Calculated properties

Crystal & System & Functional & Wiberg bond index (WBI) for the Si-Si bond to the departing group & IAO charge on the central Si atom [e] & Leaving-silicon IAO charge [e] \\
\hline
second transition state in the aqueous cleavage of the Si-Si bond of Si(OH)F2-SiH3 (a cluster model of silicon) by water & 3 further explicit waters, in pure water, associative path; at this point: Si-Si breaks and 3 H transfers & ωB97M-V/SMD//B3LYP-D4 & 0.18 & 2.00 & -0.27 \\
second transition state in the aqueous cleavage of the Si-Si bond of SiH2(OH)-SiH2PH2 (a cluster model of phosphorus-doped silicon) by F⁻ & 3 further explicit waters, etchant at 1 mol/L, associative path; at this point: Si-Si breaks & ωB97M-V/SMD//B3LYP-D4 & 0.31 & 1.33 & -0.13 \\